DFT results

Crystal, Space group, Case, Theory, Remark, Result
gaseous Hf(SH)2⁺, -, "doublet, cation of: bis(sulfanyl)hafnium", ωB97X-D3(BJ), -, length of the shortest bond between central Hf and ligand S 2.313 Å; maximum Hf–S distance (central atom to ligand) 2.329 Å; bond angle ∠(S–Hf–S) 103 deg
aqueous cleavage of the Ge-S bond of Ge(OH)3-SGeH3 (a cluster model of sulfur-passivated germanium) by H2O2 (keeping its O-O bond), -, "extra explicit waters: 3, etchant: 1 M, mechanism: associative, path: alternative to the lowest found", PBE0-D3(BJ)/SMD//B3LYP-D4, this method missed its lab check, "effective activation Gibbs energy at 25 °C (maximum rise above the lowest preceding minimum, reactants included) 96.8 kJ/mol"
Rh, "Fm-3m, No. 225", "B at a vacancy trap site, nearest neighbors of B: 5 Rh", RPBE on rescaled r2SCAN geometries, not checked against measurements, "Eb of interstitial B to the vacancy (no ZPE, Eb > 0 for attraction) 0.42 eV; Eb(B–vacancy) for interstitial B (positive = bound, incl. r²SCAN ZPE) 0.45 eV"
bare W(100), -, "one impact of a neutral 25 eV He atom, incident along the normal, on a line that passes 0.46 Å from W at the top and 1.80 Å from W 1.5 Å below the top, slab at 0 K, at the moment of the greatest force on the projectile", RPBE on r2SCAN geometries, "not checked against measurements; one trajectory, not a mean", potential energy change ΔE_pot from the resting slab and far-off projectile 20.87 eV
MoH2Cp adsorbed on Mo(321), -, -, optB88-vdW//rev-vdW-DF2, the same calculation in rev-vdW-DF2 missed its lab check, formation energy E_f with respect to solid molybdenum and gaseous CH4 and H2 2.75 eV
diamond cubic Si, Fd-3m, "interstitial Y, charge +2, spin 1/2, about C3v symmetry", PBEsol on HSE06 geometries, -, integrated spin density summed over all Si sites 0.87 electrons; integrated spin density summed over all Y sites 0.13 electrons
A-La2O3, -, "H_i center, at the global minimum of its migration energy profile", HSE06, not checked against measurements, "lowest principal value of the force dipole tensor at defect charge q = -1, Fermi level at the top of the valence band (positive when it dilates the crystal) 0.9 eV; median eigenvalue of Pij for q = -1 and EF = Ev (positive = lattice expansion) 5.1 eV; P_max(q = -1, EF = E_VBM), largest eigenvalue of the elastic dipole tensor (positive = expansion) 5.1 eV"
clean TiN(100), -, "dicarbonyl(methylcyclopentadienyl)(nitrosyl)molybdenum adsorbed on a full inhibitor layer of bis(dimethylamino)dimethylsilane (bound by SiMe2(NMe2)2 → SiC4H12N* + C2H6N*; 1.1 per nm²), less one molecule per cell,, A = 1.78 nm², P = 10 Pa", transition-state theory on r2SCAN+rVV10, not checked against measurements; its electronic state is in doubt; with estimated vibrations, "lg θeq for molecular adsorption at 250 °C, with no reactions considered 0.0"
single Pb adatom on monolayer MoS2, -, -, r2SCAN+rVV10, -, "d_min(adatom–S) at the saddle point of the lowest-energy hopping path 2.80 Å; transition-state height above the clean surface's topmost atom, for the lowest-barrier hop 2.35 Å; net atomic charge from Bader analysis at the saddle of the easiest hop 0.57 e; magnitude of the adatom's Hirshfeld magnetic moment (spin only) at the easiest hop's transition state 0.99 Bohr magnetons"
gas-phase dissociative electron attachment e⁻ + MoCpH → MoCp + H⁻, -, -, CCSD(T)//ωB97X-D3(BJ), not checked against measurements; some of this molecule's thresholds have a large triples correction; a ground state's spin is unsure, "Eth (thermochemical, 0 K) 2.48 eV"
clean Ru(0001), -, "reaction MoCl5 → MoCl5* (between the inhibitors) at a full inhibitor layer of butanethiol (bound by BuSH → C4H9S* + ½ H2; 5.7 per nm²), less one molecule per cell,, A = 1.57 nm², P = 10 Pa", transition-state theory on optB88-vdW//r2SCAN+rVV10, "not checked against measurements; from a constrained structure, not a true saddle; the inhibitors move aside, over an unknown barrier; the top may be a constrained point on the way into the layer; with estimated vibrations", log10 of the backward rate constant (s⁻¹) at 400 °C 2.7; lg of the reactive collision probability at the surface at 400 °C 0.0
a-Si3N4 surface bearing 4.3 NH2 groups and 4.3 NH groups per nm², -, "C6H6 adsorbed, simulation cell cross-section 1.16 nm²", rev-vdW-DF2//r2SCAN+rVV10, not checked against measurements; one patch of a glass that a learned potential made; the slab has a lower form, "adsorption energy of the intact molecule, negative when bound -0.46 eV"
[Ru(S2O3)(H2O)5]⁺ in aqueous solution, -, "octahedral, doublet, ligand bound by 1 S; ligand, in any protonation state: thiosulfate", ωB97M-V/SMD//B3LYP-D4 with no outer waters, -, E_HOMO -9.183 eV; LUMO energy (may be a diffuse state) -1.576 eV; continuum solvation energy -520.5 kJ/mol; dipole moment in the center-of-mass frame 30.41 D
amorphous In-Ga-Zn oxide (In:Ga:Zn = 5:1:6), -, "O atom (bonded to 1 In, 1 Ga and 1 Zn; 3.16 Å from the defect) at an O vacancy (charge +2; the missing O was bonded to 2 In and 1 Ga; nearest metals In at 2.2 Å, Ga at 2.5 Å, Zn at 3.2 Å, Zn at 3.3 Å and In at 3.3 Å)", r2SCAN, "not checked against measurements; a learned potential made the glass; includes a lasting rearrangement of the glass; without the cell's charged background, about 0.2 eV higher per unit of positive charge; with the core hole its sign may differ", "initial-state oxygen 1s core-electron binding energy minus its mean value in the film without defects 0.11 eV; initial-state contribution to the O 1s binding energy shift, referenced to the same atom with no defect present -0.33 eV"
the gas-phase reaction InMe2(OiPr) → InMe(OiPr) + Me, -, -, PBE0-D3(BJ), -, "In-C bond length to the leaving ligand in the reactant 2.145 Å; cumulative Wiberg-Mayer bond order of the leaving ligand to the remaining fragment 0.85; relaxed stretching force constant of the bond being broken 192 N/m; Q_Bader(L), L = leaving ligand, reactant geometry -0.36 e; non-ZPE-corrected dissociation energy to fragments in their unrelaxed geometries 299 kJ/mol"
Al_Ga with added H near the a-SiO2/a-InGaZnO4 interface, -, "in the amorphous InGaZnO4, 2.6 Å away from interface 1", r2SCAN, one site in one model; shallow levels aren't counted, equilibrium charge state over the entire bandgap of amorphous InGaZnO4 1 e
reaction AlH(CH3)2* → AlH(CH3)* + CH3* on Al-terminated γ-TiAl(110), -, -, r2SCAN+rVV10//rev-vdW-DF2, "the same calculation in rev-vdW-DF2 missed its lab check; only an estimate, as no saddle converged; the slab's lower magnetic state isn't used", energy barrier for the surface reaction from the adsorbed initial state 0.34 eV; TS energy vs. gas-phase reactant -1.47 eV
CH2NH2 adsorbed on Al/Sc-terminated Al3Sc(111), -, -, rev-vdW-DF2, -, minimum adsorbate–surface C–Al distance 2.16 Å; minimum adsorbate–surface C–Sc distance 2.65 Å; minimum adsorbate–surface N–Sc distance 2.23 Å; intra-adsorbate C–H bond length 1.10 Å; intra-adsorbate C–N bond length 1.49 Å; intra-adsorbate N–H bond length 1.02 Å
gas-phase dissociative ionization e⁻ + Mo(NtBu)2Me → Mo(NtBu)2⁺ + CH3 + 2 e⁻, -, -, ωB97M-V//ωB97X-D3(BJ), not checked against measurements, "Eth (thermochemical, 0 K) 9.21 eV"
a-SiO2 with OH coverage of 4.1 nm⁻², -, "N atom (in C2H6NSi; bonded to 2 C and Si; accepting an H bond from O) of the adsorbed product of the step O-SiH(NMe2)2* → O-SiH(NMeCH2)* + HNMe2 (earlier: SiH(NMe2)3 binds at O-H and loses NMe2 as HNMe2), areal coverage of 0.69 per square nanometer", PBEsol ΔSCF on r2SCAN+rVV10 geometries, "its lab check passed, but had no case like this; one small patch, and a learned potential made the glass; the surface is metastable, as it has a lower form; the product may have lower forms", N 1s XPS binding energy referred to the vacuum level of the surface before adsorption and calibrated to a single measured peak 404.76 eV
amorphous In-Ga oxide (In:Ga = 1:1), -, "O atom (neighbours Ga at 1.81 Å (which has 4 O), Ga at 1.83 Å (4 O), In at 2.19 Å (6 O); 1.63 Å from the defect) at an O vacancy (charge +2; the missing O was bonded to 1 In and 3 Ga; nearest metals In at 2.0 Å, Ga at 2.3 Å, Ga at 2.5 Å, Ga at 2.6 Å and Ga at 2.9 Å)", r2SCAN, "not checked against measurements; a learned potential made the glass; without the cell's charged background, about 0.2 eV higher per unit of positive charge; with the core hole its sign may differ", "initial-state oxygen 1s core-electron binding energy minus its mean value in the film without defects 0.33 eV; initial-state contribution to the O 1s binding energy shift, referenced to the same atom with no defect present 0.47 eV"
amorphous In-Ga oxide (In:Ga = 3:1), -, "In atom (bonded to 6 O; 3.92 Å from the defect) at an O vacancy holding one H (charge +1; as H on metal; the missing O was bonded to 1 In and 2 Ga; nearest metals Ga at 1.8 Å, Ga at 2.2 Å, In at 2.3 Å, In at 3.2 Å and Ga at 3.2 Å)", r2SCAN, "such values missed their lab check, which had only other elements; a learned potential made the glass; the sign means little, as η is near 1", ¹¹⁵In NQCC (C_Q) -178 MHz; η (EFG) 0.97
neutral Zn atom interacting with a neutral Xe atom in vacuum, -, "lowest state found, V(r)/(Z_1Z_2e²/4πε_0r)", scalar-relativistic r2SCAN, not checked against measurements, screening function Φ(R = 3.5 Å) 8.55e-06; screening function Φ(R = 3.75 Å) 3.24e-06
gas-phase dissociative ionization e⁻ + Si(OH)(OMe)2 → Si(OMe)2 + OH⁺ + 2 e⁻, -, -, ωB97M-V//ωB97X-D3(BJ), not checked against measurements, "Eth (thermochemical, 0 K) 16.17 eV"